First-principles data

crystal	symmetry	method	average distance from Pb to its 4 nearest neighbors [Å]
PbHgZnS3	C2	DFT (r2SCAN)	2.873
Sn6PbGeSi4	C222	DFT (r2SCAN)	2.826
PbGeSi2C2Sn2	C2	DFT (r2SCAN)	2.699
Zn4InPbSi2As8	Amm2	DFT (r2SCAN)	2.719
BaSrPbS4	P21/m	DFT (r2SCAN)	2.471